Task: estimate the r²SCAN+rVV10//rev-vdW-DF2 result for the surface reaction CCHC(C)O_ads → CHC_ads + CCO_ads over Ru(10-11) (remark: the same calculation in rev-vdW-DF2 missed its lab check).
Answer: activation barrier from the adsorbed reactant 0.80 eV

Q: What does PBEsol give for CaCu4P2 in P42/mnm (r2SCAN-optimized geometry)?
A: The product ρλ of resistivity and mean free path (constant mean free path, along a) is 41.2 ×10⁻¹⁶ Ω m², the product ρλ of resistivity and mean free path (constant mean free path, along c) is 17.0 ×10⁻¹⁶ Ω m² and the product ρλ of resistivity and mean free path (constant mean free path, from the conductivity's mean over directions) is 27.9 ×10⁻¹⁶ Ω m².

Task: estimate the optB88-vdW//rev-vdW-DF2 result for the reaction COOH* → CO* + OH* on Si-terminated C54-TiSi2(111) (remark: not checked against measurements).
Answer: reaction energy (each species adsorbed separately) -1.17 eV

Task: estimate the PBEsol result for wz-GaN (σ = 0) (remark: not checked against measurements).
Answer: longitudinal sound speed along c at open circuit 7.96 km/s

Q: What does scalar-relativistic CCSD(T) give for the isolated neutral Cl–Hf diatomic system (lowest-energy electronic solution found, vs. two non-interacting atoms) (remark: not checked against measurements)?
A: The interaction energy (0.45 Å apart) is 2334.5 eV, the interaction energy (0.5 Å apart) is 1668.1 eV, the interaction energy (0.6 Å apart) is 906.6 eV, the interaction energy (0.7 Å apart) is 534.3 eV, the interaction energy (0.8 Å apart) is 328.9 eV and the interaction energy (0.9 Å apart) is 205.2 eV.

Q: What does DD-PBE0 on HSE06 geometries give for S_O in monoclinic hafnium oxide in P21/c (charge -1, spin 1/2, on the O site with 3 Hf at a mean 2.08 Å, about C1 symmetry, nucleus: Hf with 7 O at 2.05 to 2.24 Å, 3.31 Å from the atom with the most spin)?
A: The net spin on the atom (in its Voronoi cell) is 0.035 electrons.

Q: What does HSE06-D3(BJ)//r²SCAN+rVV10 give for the reaction Zn(CH3)2(g) → ZnCH3* + CH3* (dissociative adsorption; ZnCH3 goes to the As atom and CH3 to the Ga atom) at two top atoms that surface each other across a trough (bare Ga and bare As) on clean GaAs(110) (1.35 nm² cell) (remark: not checked against measurements)?
A: The adsorption energy before reaction (negative if bound) is -0.82 eV and the reaction energy (from the separated reactants to the product) is -1.04 eV.

Q: What does HSE06-D3(BJ)//r²SCAN+rVV10 give for the reaction [C5H7O2]* + WF6 → F* + [C5H7O2]WF5 at a full inhibitor layer of acetylacetone (enol) (bound by Hacac + NH2* → C5H7O2* + NH3; 3.4 per nm²), less one molecule per cell, on amorphous Si3N4 surface with 4.3 NH2 nm⁻² and 4.3 NH nm⁻² (lateral cell area: 1.16 nm²) (remark: not checked against measurements; its edge-sharing tetrahedra may be unusually reactive; one patch of a glass that a learned potential made; the slab has a lower form)?
A: The reaction energy (from the separated reactants to the adsorbed products) is 0.09 eV and the reaction energy (from the separated reactants to the separated products) is -0.03 eV.